Computed values

With r²SCAN, we obtain for Hf9Mo4Co (P63/mmc) a mean Bader basin volume (Hf) of 18.1 Å³, a mean Bader basin volume (Mo) of 22.1 Å³ and a mean Bader basin volume (Co) of 21.5 Å³.
With r²SCAN, we obtain for Na2Yb2B2TeO10 (P21/c) a formation energy of -2.51 eV per atom.
Calculations on LaYSbO2 (I4mm) with r²SCAN yield a wavelength (dip in reflectance) of 540 nm and a reflectance (dip in reflectance) of 9 %.
With r2SCAN+rVV10, we obtain for Ac4AlTe3 (Pm-3m) a states at Fermi level with spin-orbit coupling of 0.28 per eV per atom.
Calculations on orthorhombic ZrNb2Al intermetallic (Cmcm) with r²SCAN yield a colour CIELAB (L*) of 79, a colour CIELAB (a*) of 2, a colour CIELAB (b*) of 5 and a colour CIELAB (C*) of 5.
With r2SCAN+rVV10, we obtain for C28H26N4O6 (P-1) a mean Bader basin volume (C) of 11.1 Å³, a mean Bader basin volume (H) of 5.1 Å³, a mean Bader basin volume (O) of 16.8 Å³ and a mean Bader basin volume (N) of 13.1 Å³.
Calculations on HfTiN2Br2 (Pmm2) with r2SCAN+rVV10 yield an energy above hull of 37 meV/atom, a cohesive energy of 5.78 eV/atom, a density of 5.84 g/cm³ and a formation energy with spin-orbit coupling of -1.754 eV/atom.
With r²SCAN, we obtain for hexagonal HoRhSn intermetallic (P-62m) an absorption of a small sphere in water (400 to 700 nm) of 12 μm²/μm³ and an absorption of a small sphere in water (700 to 1350 nm) of 5.9 μm²/μm³.
With r²SCAN, we obtain for cubic Y2AgAl intermetallic (Fm-3m) a nearest neighbours (Y–Ag) of 3.15 Å and a nearest neighbours (Y–Al) of 3.15 Å.
With r²SCAN, we obtain for tetragonal ScZr2Ga9 intermetallic (P4/mmm) a states at the Fermi level of 0.29 per eV per atom.
Calculations on monoclinic yttrium nitride Y6N5 (C2/m) with r²SCAN yield a shear modulus of 102 GPa, a Young's modulus of 246 GPa, a Poisson ratio of 0.20, a density of 5.61 g/cm³, a hydrostatic bulk modulus of 138 GPa and a universal anisotropy index of 0.01.
Calculations on cubic HfZrCoNi intermetallic (F-43m) with r²SCAN yield a reflectance (450 nm) of 42 %, a reflectance (550 nm) of 46 %, a reflectance (633 nm) of 51 % and a reflectance (650 nm) of 51 %.
With r²SCAN, we obtain for ScNiPt4Ga2 (P4/mmm) a wavelength (dip in reflectance) of 440 nm and a reflectance (dip in reflectance) of 49 %.
With r²SCAN, we obtain for Zr2Co2In (Cmmm) (remark: metallic, and in good metals electrons carry most of the heat) a bulk over shear modulus of 2.06, a longitudinal sound speed of 4.93 km/s, a transverse sound speed of 2.68 km/s, a mean sound speed of 2.99 km/s, a Debye temperature of 341 K and a minimum lattice thermal conductivity of 0.84 W/(m K).
Calculations on orthorhombic cesium sulfide Cs2S3 (Cmc21) with r2SCAN+rVV10 yield a shear modulus of 7.3 GPa, a Young's modulus of 18.8 GPa, a Poisson ratio of 0.30, a density of 3.60 g/cm³, a hydrostatic bulk modulus of 15.3 GPa and a universal anisotropy index of 0.75. Experiment gives it a density of 3.47 g/cm³.
Calculations on monoclinic Y6SbSe5 (C2/m) with r2SCAN+rVV10 yield an absorption of a small sphere in water (400 to 700 nm) of 31 μm²/μm³ and an absorption of a small sphere in water (700 to 1350 nm) of 12 μm²/μm³.
With r²SCAN, we obtain for cubic Ta2MoCo intermetallic (Fm-3m) a permittivity at 633 nm (ε1) of 11 and a permittivity at 633 nm (ε2) of 33.
Calculations on tetragonal NiPd2Pt2 intermetallic (I4/mmm) with r²SCAN yield an interband ε2 (0.5 eV) of 127, an interband ε2 (0.75 eV) of 75, an interband ε2 (1 eV) of 43, an interband ε2 (1.25 eV) of 36, an interband ε2 (1.5 eV) of 27 and an interband ε2 (2 eV) of 19.
Calculations on tetragonal lanthanum cobalt iridium phosphide La2CoIr3P4 (P-4m2) with r²SCAN yield a mean Bader charge (La) of 1.59 e, a mean Bader charge (Co) of 0.22 e, a mean Bader charge (Ir) of -0.67 e and a mean Bader charge (P) of -0.35 e.
With r²SCAN, we obtain for monoclinic NaYbB4H16 (C2/c) a sizes of spin moments (with spin-orbit coupling, Yb) of 0.83 μB and a net spin moment (with spin-orbit coupling) of 0.92 μB per formula unit.
Calculations on tetragonal cobalt iron chromium oxide CoFeCrO4 (P4122) with r2SCAN+U yield a volume of 10.6 Å³ per atom.
Calculations on orthorhombic cesium gadolinium silver selenide CsGd2Ag3Se5 (Cmcm) with r2SCAN+rVV10 yield a mean Bader basin volume (Cs) of 35.4 Å³, a mean Bader basin volume (Ag) of 21.7 Å³, a mean Bader basin volume (Gd) of 17.3 Å³ and a mean Bader basin volume (Se) of 30.8 Å³.
Calculations on MgNb4VO12 (P1) with r2SCAN+U yield a formation energy of -2.88 eV per atom.
Calculations on tetragonal calcium nickel phosphide CaNi2P2 (I4/mmm) with r²SCAN yield an interband ε2 (3 eV) of 11 and an interband ε2 (5 eV) of 6.1.
With r²SCAN, we obtain for orthorhombic barium copper germanide Ba2CuGe3 (Fmmm) a colour CIELAB (L*) of 71, a colour CIELAB (a*) of 0.00, a colour CIELAB (b*) of 4 and a colour CIELAB (C*) of 4.
Calculations on orthorhombic barium dysprosium copper oxide BaDy2CuO5 (Pnma) with r2SCAN+U yield a mean Bader charge (Ba) of 1.54 e, a mean Bader charge (Dy) of 2.14 e, a mean Bader charge (Cu) of 1.07 e and a mean Bader charge (O) of -1.38 e.
With r2SCAN shifted to the HSE06 gap+SOC, we obtain for orthorhombic CaSbO2At (Cmcm) a refractive index at long wavelengths of 2.34, an electronic permittivity of 5.47, a refractive index at 589 nm of 2.49, a birefringence at long wavelengths of 0.123, a birefringence at 589 nm of 0.171 and a Abbe number of 11.
Calculations on orthorhombic SnO4Se (Ima2) with r²SCAN yield a mean Bader charge (Sn) of 2.64 e, a mean Bader charge (Se) of 2.16 e and a mean Bader charge (O) of -1.20 e.
Calculations on MgCdCo2F8 (Cmmm) with r2SCAN+U yield a hole mass (along a) of 48 m_e.
With r²SCAN, we obtain for orthorhombic Y2RhPtAl4 intermetallic (Amm2) an interband ε2 (0.5 eV) of 48, an interband ε2 (0.75 eV) of 35, an interband ε2 (1 eV) of 24, an interband ε2 (1.25 eV) of 16, an interband ε2 (1.5 eV) of 20 and an interband ε2 (2 eV) of 18.
With r2SCAN+rVV10, we obtain for monoclinic PtPSe4 (C2/m) a permittivity at 633 nm (ε1) of 14 and a permittivity at 633 nm (ε2) of 11.
Calculations on cubic radium uranium hafnium oxide Ra2UHfO6 (Fm-3m) with HSE yield a theoretical band gap of 2.67 eV.